Formula & Symmetry & Case & Functional & Result \\
\hline
hexagonal MoRu & P-6m2 & - & GGA-PBE & lattice constant a 2.765 Å; lattice constant c 4.447 Å \\
monoclinic Al$_{5}$GaSb$_{6}$ & Cm & $\mathrm{Si_{Al}}$ (site 2 of 3), 6.67% Si substitution & r²SCAN & lattice constant a 7.562 Å; lattice constant b 13.12 Å; lattice constant c 7.556 Å; mean distance from the doped site to its 4 nearest neighbours 2.662 Å; change in volume per atom -0.013 % \\